Calculated properties

r²SCAN+rVV10 gives SiH3(NEt2) adsorbed on bare Mo(110) (coverage 0.89 per nm², reacted: split into SiC4H11N (on Mo) and 2 × H (on Mo), 1 Si-H and 1 C-H bonds opened) (remark: this method missed its lab check; other products may be lower) a reactive adsorption energy from the gas (negative if exothermic) of -4.39 eV.
transition-state theory on r²SCAN+rVV10 gives the reaction Hf(OiPr)4 → Hf(OiPr)3* + OiPr* (Hf(OiPr)4 = tetraisopropoxohafnium) at a full inhibitor layer of acetic acid (bound by AcOH → C2H3O2* + ½ H2; 7.4 per nm²) on bare W(110) (1.48 nm² cell, gas at 10 Pa) (remark: not checked against measurements; from a constrained structure, not a true saddle; with estimated vibrations) a log₁₀ of the Arrhenius prefactor for the surface reaction starting from the adsorbed state, in s⁻¹, at 250 °C of 10.3 and a log k (base 10, k in s⁻¹) for the surface reaction from the adsorbed state at 250 °C of -75.0.
PBEsol ΔSCF on r²SCAN+rVV10 geometries predicts that a C atom (bonded to 3 H and C; one of 4 alike) of intact adsorbed Si(OEt)4 on bare Ir(111) slab (coverage 0.98 × 10¹⁴ cm⁻²) (remark: not checked against measurements) has a core-level C 1s binding-energy shift (relative to C bonded to 3 H and C in gaseous Si(OEt)4, after adding the adsorbate-free surface's work function) of -0.35 eV.
r²SCAN+rVV10 predicts that vacancy-compensated Sr-doped Pca2₁ ZrO2, Sr on 3.12% of cation sites and vacancies on 1.56% of O sites ((111) thin film under 0% epitaxial strain, equal biaxial, one Zr31SrO63 SQS supercell, single-domain, Cartesian 1 along the longest lattice vector of the polar cell, 3 along +P with fluorite as the zero of polarization) (remark: not checked against measurements) has an elastic constant C44 of 84 GPa, an elastic constant C55 of 81 GPa and an elastic constant C66 of 113 GPa.
transition-state theory on optB88-vdW//r²SCAN+rVV10 predicts that the reaction O-H* + MoCl5 → O-MoCl4* + HCl on a-HfO2 with an OH site density of 6.7 sites/nm² (10 Pa gas pressure, 1.19 nm² cell) (remark: r2SCAN+rVV10 missed its lab check on sticking probabilities; includes a rearrangement of the surface; one patch of a glass that a learned potential made; the saddle may be that of another motion; with estimated vibrations) has an Arrhenius Ea of the reaction from the adsorbed state at 250 °C of 0.77 eV and a log k (base 10, k in s⁻¹) for the surface reaction from the adsorbed state at 250 °C of 4.6.
r²SCAN ΔSCF predicts that a Ga atom (with a share of the trapped electrons; neighbours O at 1.88, 1.94 and 1.97 Å; nearest metal Zn at 2.44 Å; 1.76 Å from the defect) at an O vacancy (charge 0; the missing O was bonded to 1 In, 1 Ga and 2 Zn; nearest metals Zn at 1.7 Å, Ga at 1.8 Å, Zn at 2.3 Å, In at 2.4 Å and Zn at 2.9 Å) in amorphous InGaZnO4 cooled from the melt at 3 K/ps (remark: not checked against measurements; a learned potential made the glass) has a Ga 2p BE shift vs. mean Ga BE of the defect-free film of -0.19 eV.
rev-vdW-DF2 predicts that the reaction WCl6(g) + 10 SiH3Cl(g) → WSi2(s) + 8 SiCl2(g) + 15 H2(g) (remark: this method missed its lab check, putting depositions too far uphill) has a reaction energy from total electronic energies of 5.89 eV, a ΔG_rxn (200 °C, each gas at 1 bar) of -2.23 eV, a ΔG_rxn (300 °C, each gas at 1 bar) of -3.73 eV and a ΔG_rxn (400 °C, each gas at 1 bar) of -5.25 eV.
DFT (PBEsol) predicts that perovskite SrTiO3 with 1 Al substituting for Ti and 1 H interstitial per 8 formula units (most stable configuration found, fully relaxed, P1 symmetry, pseudocubic a ≤ b ≤ c, clamped single-domain values at 0 K) (remark: the same calculation in r2SCAN+rVV10 missed its lab check; the cell is polar, so this may be a frozen ferroelectric's response; omits the quantum motion that keeps real SrTiO3 non-polar) has a dielectric constant along c between fields of ±1 MV/cm of 171, an induced dipole moment per unit volume at 1 MV/cm along +c or −c, whichever is dielectrically stiffer of 13.31 μC/cm2, a volumetric energy density stored at a c-axis bias of 1 MV/cm of the stiffer polarity of 4.84 J/cm³, a ΔPc at 1 MV/cm (E ∥ c, softer sense) of 16.88 μC/cm2 and a U_stored (E = 1 MV/cm, E ∥ c, softer polarity) of 5.14 J/cm³.